Crystal	Space group	Case	Theory	Remark	Initial-state chemical shift of the Te 3d binding energy with respect to the defect-free host, averaged over 4 atoms located 2.8 Å from the center of the defect [eV]	Initial-state chemical shift of the Cd 3d binding energy with respect to the defect-free host, averaged over 11 atoms located 4.7 Å from the center of the defect [eV]
zinc-blende CdTe	F-43m	Hf on Cd's site, charge +2	r²SCAN	such values missed their lab check, which had only other elements	0.75	0.58